Within r2SCAN+rVV10, Na2CdOF2 (I4/mmm, #139) is found to have a volume per atom of 12 Å³/atom.
Within r²SCAN, Mg12Bi7Sb (R-3) is found to have a density of 4.97 g/cm³, an energy above the convex hull of competing phases of 39 meV atom⁻¹ and an E_coh of 2.26 eV/atom.
BiAl3O6 (C2/m, #12) was studied in r2SCAN+rVV10, where its density equals 5.50 g/cm³, its energy above the convex hull of competing phases equals 35 meV atom⁻¹ and its E_coh equals 5.93 eV/atom.
ZrNSe (P21/m, #11) was studied in r2SCAN+rVV10, where its density equals 5.05 g/cm³, its energy above the convex hull of competing phases equals 218 meV atom⁻¹ and its E_coh equals 5.91 eV/atom.
Within r²SCAN, Ni2MnTe2 (P-3m1, #164) is found to have a largest site-resolved magnetic moment of 4.28 μ_B, a magnetization of 0.42 T, an absolute spin polarisation at the Fermi level of 48 % and an E(lowest non-FM order) − E(FM) of 36 meV per magnetic atom.
Mg2MnVO4 (I-4m2, #119) was studied in r2SCAN+U, where its heat of formation equals -2.5 eV/atom.
Within r²SCAN, Mo3Mn2C (I4/mmm, #139) is found to have a net magnetic moment μ of 0.0 μB/atom.
The (116) surface of SmMoRuSi2 (I-4m2, #119) was studied in GGA-PBEsol, where its vacuum work function equals 4.0 eV.
PdTi4N3 (P63/mmc, #194) was studied in r²SCAN, where its density equals 6.38 g/cm³, its energy above the convex hull of competing phases equals 56 meV atom⁻¹, its E_coh equals 6.24 eV/atom and its total density of states (TDOS) at EF equals 0.45 per eV per atom.
Within r²SCAN, NaAl(SeO4)2 (C2/m, #12) is found to have a heat of formation of -1.5 eV/atom.
Within r²SCAN, Rh2FeGa (Cmcm, #63) (remark: the magnetic order is undecided) is found to have a largest site-resolved magnetic moment of 3.40 μ_B, a magnetization of 0.94 T, an absolute spin polarisation at the Fermi level of 55 % and an E(lowest non-FM order) − E(FM) of 3.6 meV per magnetic atom.
V3Te (Pm-3n, #223) was studied in PBEsol+DMFT at 600 K with a fixed double counting, where its share of the density of states projected onto magnetic ions at the poorer gap edge in dynamical mean-field theory (0 if there is no gap or a wide band sets it) equals 0.00 %.
The (001) surface of Pb2Tc3O8 (P2/m) was studied in r²SCAN, where its E_surf equals 0.9 J m⁻².
Nb3MnC (P4/nmm, #129) was studied in r²SCAN, where its largest site-resolved magnetic moment equals 3.02 μ_B, its magnetization equals 0.00 T, its absolute spin polarisation at the Fermi level equals 0.00 % and its E(lowest non-FM order) − E(FM) equals -317 meV per magnetic atom.
Within r²SCAN, the (011) surface of Ca3LaNi2Co2N4 (Cmm2, #35) is found to have an E_surf of 1.3 J m⁻².
Within r2SCAN+rVV10, Ca8As5S (I-4, #82) is found to have a G-modulus of 28 GPa and a modulus of elasticity in tension of 72 GPa.
ZnCrTiSe3S (Imm2, #44) was studied in r2SCAN+rVV10, where its heat of formation equals -1.1 eV/atom.
Ti4Cu9Zn3 (Pm-3m, #221) was studied in r²SCAN, where its density equals 7.69 g/cm³, its energy above the convex hull of competing phases equals 11 meV atom⁻¹, its E_coh equals 3.80 eV/atom and its total density of states (TDOS) at EF equals 0.54 per eV per atom.
MgGa2GeMo2O10 (P2/c) was studied in r²SCAN, where its largest site-resolved magnetic moment equals 0.61 μ_B, its magnetization equals 0.00 T and its E(lowest non-FM order) − E(FM) equals -59.5 meV per magnetic atom.
Mn2ZnC (R-3m, #166) was studied in r²SCAN, where its heat of formation equals -0.1 eV/atom.
Within r²SCAN, Ga7B3 (P21/m, #11) is found to have a net magnetic moment μ of 0.0 μB/atom.
YAlB4 (P4/mmm, #123) was studied in r²SCAN, where its heat of formation equals -0.4 eV/atom.
Mg5Fe3H20 (Cm, #8) was studied in r²SCAN, where its calculated smallest direct gap equals 2.24 eV.
Cu5C2S (P1) (no spin) was studied in r²SCAN, where its density equals 6.00 g/cm³, its E_coh equals 4.70 eV/atom and its total density of states (TDOS) at EF equals 0.15 per eV per atom.